compound; space group; functional; result
Sc3PdPt2In3; P-62m; r2SCAN; "Sc-site V_zz 2.42 ×10²¹ V/m²; asymmetry parameter η of the Sc EFG tensor 0.01; magnitude of the Sc quadrupole coupling constant 12.9 MHz; highest NQR transition frequency for Sc 2.75 MHz; Pd-site V_zz 5.03 ×10²¹ V/m²; asymmetry parameter η of the Pd EFG tensor 0.00"
IrSrBa; No. 11; r2SCAN+rVV10; "Ba-site V_zz -11.0 ×10²¹ V/m²; asymmetry parameter η of the Ba EFG tensor 0.15; magnitude of the Ba quadrupole coupling constant 62.6 MHz; highest NQR transition frequency for Ba 31.4 MHz; Sr-site V_zz -7.41 ×10²¹ V/m²; asymmetry parameter η of the Sr EFG tensor 0.36"
PuTl2CsCl6; No. 14; r2SCAN+U; "Cs-site V_zz -7.08 ×10²¹ V/m²; asymmetry parameter η of the Cs EFG tensor 0.41; magnitude of the Cs quadrupole coupling constant 0.587 MHz; highest NQR transition frequency for Cs 0.124 MHz; Tl-site V_zz 3.13 ×10²¹ V/m²; asymmetry parameter η of the Tl EFG tensor 0.21"
GaRhRuTa; No. 119; r2SCAN; "Ta-site V_zz -2.48 ×10²¹ V/m²; asymmetry parameter η of the Ta EFG tensor 0.00; magnitude of the Ta quadrupole coupling constant 190 MHz; highest NQR transition frequency for Ta 40.8 MHz; Ru-site V_zz 2.64 ×10²¹ V/m²; asymmetry parameter η of the Ru EFG tensor 0.00"
orthorhombic dicalcium stannide; -; r2SCAN; "Sn-site V_zz 2.20 ×10²¹ V/m²; asymmetry parameter η of the Sn EFG tensor 0.49"
Ga3CoSc4; No. 123; r2SCAN; "Co-site V_zz 1.92 ×10²¹ V/m²; asymmetry parameter η of the Co EFG tensor 0.00; magnitude of the Co quadrupole coupling constant 19.5 MHz; highest NQR transition frequency for Co 4.18 MHz"
Ga5InI6; No. 12; r2SCAN+rVV10; "In-site V_zz -0.69 ×10²¹ V/m²; asymmetry parameter η of the In EFG tensor 0.17; magnitude of the In quadrupole coupling constant 12.8 MHz; highest NQR transition frequency for In 2.13 MHz"
Gd3Ni6Si2; Im-3m; r2SCAN; "Gd-site V_zz 16.3 ×10²¹ V/m²; asymmetry parameter η of the Gd EFG tensor 0.01; magnitude of the Gd quadrupole coupling constant 502 MHz; highest NQR transition frequency for Gd 251 MHz; Ni-site V_zz 1.77 ×10²¹ V/m²; asymmetry parameter η of the Ni EFG tensor 0.23"
Cs2NaTl3I6; C2/m; r2SCAN+rVV10; "Cs-site V_zz -1.00 ×10²¹ V/m²; asymmetry parameter η of the Cs EFG tensor 0.39; magnitude of the Cs quadrupole coupling constant 0.083 MHz; highest NQR transition frequency for Cs 0.018 MHz; Na-site V_zz 0.27 ×10²¹ V/m²; asymmetry parameter η of the Na EFG tensor 0.76"
Rb2NaTaS4; P-1; r2SCAN+rVV10; "Na-site V_zz -0.39 ×10²¹ V/m²; asymmetry parameter η of the Na EFG tensor 0.75; magnitude of the Na quadrupole coupling constant 0.976 MHz; highest NQR transition frequency for Na 0.532 MHz; Ta-site V_zz 6.29 ×10²¹ V/m²; asymmetry parameter η of the Ta EFG tensor 0.64"
PdSrP2; No. 63; r2SCAN; "Sr-site V_zz -1.12 ×10²¹ V/m²; asymmetry parameter η of the Sr EFG tensor 0.52; magnitude of the Sr quadrupole coupling constant 8.25 MHz; highest NQR transition frequency for Sr 1.34 MHz"
CsLi2TeCl; I4mm; r2SCAN+rVV10; "Cs-site V_zz 0.038 ×10²¹ V/m²; asymmetry parameter η of the Cs EFG tensor 0.00; magnitude of the Cs quadrupole coupling constant 0.0031 MHz; highest NQR transition frequency for Cs 0.0007 MHz; Li-site V_zz -0.145 ×10²¹ V/m²; asymmetry parameter η of the Li EFG tensor 0.00"